Task: estimate the r2SCAN+rVV10 result for bis(ethylbenzene)molybdenum adsorbed on α-cristobalite SiO2(101) with 4.9 Cl per nm² (1.63 nm² cell).
Answer: shortest distance from the molecule's H to the surface's Cl 2.79 Å and net charge of the adsorbed molecule by Bader charge analysis 0.02 e

Q: What does transition-state theory on optB88-vdW//r2SCAN+rVV10 give for the reaction MoCl5 → MoCl4* + Cl* at a full inhibitor layer of FC6H4NH2 (bound by FC6H4NH2 → C6H5NF* + ½ H2; 2.6 per nm²), less one molecule per cell, on bare Mo(110) (1.54 nm² cell, gas at 10 Pa) (remark: not checked against measurements; its electronic state is in doubt; the product can fall back, so it assumes a further step that takes 1 s; with estimated vibrations)?
A: The lg(r_net / s⁻¹) per site, competing pathways excluded, T = 250 °C is -0.4, the lg(r_net / s⁻¹) per site, competing pathways excluded, T = 400 °C is -0.3 and the lg(r_net / s⁻¹) per site, competing pathways excluded, T = 550 °C is -0.2.

Task: estimate the transition-state theory on rev-vdW-DF2//r2SCAN+rVV10 result for the reaction N-H* + MoO2Cl2 → N-MoOCl2(OH)* on θ-TaN(0001), with a full layer of NH in the places of the next N (0.89 nm² cell, gas at 10 Pa) (remark: this method missed its lab check on sticking probabilities; a structure isn't fully relaxed; its electronic state is in doubt).
Answer: log kb (base 10, backward reaction, s⁻¹) at 250 °C -0.6

Task: estimate the transition-state theory on rev-vdW-DF2//r2SCAN+rVV10 result for MoCl5 adsorbed on β-Si3N4(0001) terminated with 6.0 Cl/nm² and 6.0 NH/nm² (in-plane cell area 1.50 nm², pressure of the gas 10 Pa) (remark: not checked against measurements).
Answer: log10 of the equilibrium fractional coverage of the molecular (non-dissociated) precursor state at 250 °C, ignoring its reactions -10.2

Q: What does transition-state theory on HSE06-D3(BJ)//r2SCAN+rVV10 give for the reaction SiCl4 → SiCl3* + Cl* (opening one of the surface's Si-Ge bonds) on Si0.5Ge0.5(100)-(2×1) slab with one Cl adsorbed on each atom of the surface dimers (in-plane cell area 1.22 nm², pressure of the gas 10 Pa) (remark: r2SCAN+rVV10 missed its lab check on sticking probabilities; one random arrangement of the alloy)?
A: The Arrhenius activation energy for reaction from the adsorbed state (250 °C) is 3.10 eV, the log10 of the first-order rate constant for reaction of the adsorbed species, in s⁻¹, at 250 °C is -17.7, the log kb (base 10, backward reaction, s⁻¹) at 250 °C is -1.6 and the log₁₀ of the forward reaction rate per surface site (s⁻¹) at 250 °C, back reaction ignored is -26.7.

Task: estimate the HSE06-D3(BJ)//r2SCAN+rVV10 result for the reaction Si-H* + MoOCl4 → Si-MoOCl3* + HCl on Si(110) covered by a monolayer of hydrogen (one atom bound to each uppermost Si) (1.25 nm² surface unit cell) (remark: r2SCAN+rVV10 missed its lab check on barriers; a lower path may exist; a spin crossing wasn't calculated; its electronic state is in doubt).
Answer: ΔE‡ relative to the separated reactants 0.15 eV

Task: estimate the r2SCAN+rVV10 result for the reaction Mo(C6H6)2 → Mo(C6H6)* + C6H6 on TiN(111) with a full monolayer of O at the next-layer N lattice sites and 1/3 ML H bonded to O (0.93 nm² surface unit cell) (remark: not checked against measurements; a structure isn't fully relaxed).
Answer: reaction energy from the separated reactants to the adsorbed products -0.33 eV, reaction energy from the separated reactants to the separated products 0.16 eV and desorption energy of the gaseous by-product 0.49 eV

Q: What does transition-state theory on optB88-vdW//r2SCAN+rVV10 give for the reaction O-[C4H12NSi]* + Hf(NMe2)4 → O-Hf(NMe2)3* + [C4H12NSi]NMe2 (Hf(NMe2)4 = tetrakis(dimethylamido)hafnium) at a full inhibitor layer of bis(dimethylamino)dimethylsilane (bound by SiMe2(NMe2)2 + H* → SiC4H12N* + C2H7N; 1.9 per nm²) on disordered RuO2 layer on Ru(0001), with 3.8 OH per nm² (a model of ruthenium's native oxide) (in-plane cell area 1.57 nm², pressure of the gas 10 Pa) (remark: not checked against measurements; from a constrained structure, not a true saddle; its electronic state is in doubt; one patch of a glass that a learned potential made; with estimated vibrations)?
A: The log10 of the first-order rate constant for reaction of the adsorbed species, in s⁻¹, at 250 °C is 0.2.